Simulation summary

w-Al$_{0.67}$Sc$_{0.33}$N:In with In at 16.7% of cation sites (unstressed, disorder represented by a single Al$_{24}$Sc$_{16}$In$_{8}$N$_{48}$ quasirandom cell) was studied in GGA-PBEsol (remark: the same calculation in HSE06 missed its lab check), where its theoretical band gap E$_{g}$ (counting any defect levels) equals 2.68 eV.
Within r²SCAN on r²SCAN+rVV10 geometries, a C atom (bonded to 3 H and C; one of 2 alike) of gaseous bis(ethylcyclopentadienyl)ruthenium (Ru(EtCp)2) (isolated molecule) is found to have a net Bader charge of the carbon atom in the ground state of -0.01 e and a final-state Bader charge of C, including the core-hole charge of -1.10 e.
rhombohedral InGaZnO$_{4}$ (R3m) with Ca substituting for 11.1% of the Zn (1.4×10²¹ dopants per cm³) (crystal with separate Ga and Zn layers, neutral dopants in a periodic supercell, undoped r2SCAN lattice parameters, without SOC) was studied in LAK on r²SCAN geometries (remark: not checked against measurements), where its ΔE$_{V}$ on doping (host-core aligned) equals -0.082 eV, its VBM spectral weight equals 89 %, its VBM weight on Ca equals 0.7 %, its energy shift of the bottom of the conduction band on doping, with the cores of the host atoms lined up equals 0.072 eV, its CBM spectral weight equals 97 % and its Ca character of the CBM equals 0.4 %.
Within harmonic transition-state theory on r²SCAN+rVV10//rev-vdW-DF2, SiClCH₃(a) → SiCH₃(a) + Cl(a) on the Si-terminated (101̄2) face of NbSi₂ (remark: the same calculation in rev-vdW-DF2 missed its lab check on barriers; only an estimate, as no saddle converged) is found to have a lg(k$_{fwd}$/s⁻¹) at 200 °C of 9.7, a lg(k$_{fwd}$/s⁻¹) at 300 °C of 10.2, a lg(k$_{fwd}$/s⁻¹) at 400 °C of 10.6 and a log₁₀(k_−1/s⁻¹), reverse step, per site with θ = 1 for each reacting adsorbate, T = 300 °C of 2.6.
cyclo[C(CCH)CCHCHCHCH](ads) on Mo(110) was studied in r²SCAN+rVV10//rev-vdW-DF2 (remark: the same calculation in rev-vdW-DF2 missed its lab check), where its reaction energy of formation from gaseous CH$_{4}$ and gaseous H$_{2}$ equals 7.16 eV.
An O atom (bonded to 1 In and 2 Zn; 1.72 Å from the defect) at interstitial H (charge +1; as a hydroxyl; nearest metals In at 2.5 Å, In at 2.7 Å, In at 2.7 Å, Zn at 2.8 Å and Zn at 2.9 Å) in amorphous indium zinc oxide with an atomic In:Zn ratio of 1:1 was studied in HSE06 on r²SCAN geometries (remark: such values missed their lab check; a learned potential made the glass; includes a lasting rearrangement of the glass), where its ¹⁷O quadrupolar coupling constant C_Q equals -3.40 MHz.
Zn at an Ta site in a-Ta$_{4}$N$_{5}$ (average over sites) was studied in r²SCAN (remark: a learned potential made the glass), where its Q$_{B}$(Zn) equals 0.88 e, its atomic volume of Zn from Bader analysis equals 11.4 Å³, its m_Zn equals 0.0 Bohr magnetons and its minimum interatomic distance to Zn equals 1.97 angstrom.
Within r²SCAN ΔSCF, the nearest metal to an H on metal at an O vacancy holding one H (charge -1; with two electrons trapped on metals) in amorphous indium gallium zinc oxide with an atomic ratio of In:Ga:Zn = 4:1:1 (remark: not checked against measurements; a learned potential made the glass; most sites may ionize in a larger cell; some sites include a lasting rearrangement of the glass; most sites are probably less stable than at charge +1) is found to have a site-to-site variation (1σ) in the In 3d core-level shift across the 4 sites where the atom in question is In of 0.21 eV.
trigonal silica(10-11) surface (space group P3$_{1}$21) (α-quartz structure, 16.7 Å slab, relaxed in the 1×1 cell, a corrugated cut whose sides interlock by 0.76 Å, with O outermost on both sides, for the O atom 0.70 Å below the outermost atom) was studied in r²SCAN (remark: the slab may have begun to change phase, so it may depend on the thickness; the indices depend on the axes' setting, which may be turned 180° about c from the usual one), where its outward relaxation relative to the bulk-terminated position equals 0.42 angstrom, its displacement parallel to the surface from the ideal bulk site equals 0.04 angstrom, its QTAIM atomic charge equals -1.62 e and its d$_{min}$(O-Si) equals 1.616 angstrom.
Within HISS, Cl on O's site in amorphous InGaZnO4 (cooled at 270 K/ps) (at an O site originally bonded to Ga at 1.82 Å, Ga at 1.84 Å, In at 2.31 Å) (remark: a learned potential made the glass; not checked against measurements; one site in one model; may include the glass's own relaxation; includes a lasting rearrangement of the glass) is found to have a charge-state transition level (+/-) under the CBM of 0.17 eV.
Within r²SCAN, the Si vacancy on Ni/Si-terminated fluorite NiSi2(331) (non-reconstructed surface, lowest-γ termination) (remark: this method missed its lab check on pure metals' adatoms; this ideal face wouldn't be stable in equilibrium) is found to have a migration barrier along [-110] of 1.00 eV and an E$_{m⊥}$, migration barrier perpendicular to the [-110] direction of 1.74 eV.
Within PBE0-D3(BJ), gaseous SnH3(NH2) is found to have a dipole moment of 1.04 D, a highest occupied molecular orbital (HOMO) energy of -7.26 eV, a theoretical HOMO-LUMO separation of 6.73 eV, a ZPE correction to the electronic energy of 118.6 kJ mol⁻¹, a standard molar entropy S°_m(298 K) of 290 J/(mol K) and a harmonic ν̃ of the most intense IR band of 1955 cm⁻¹.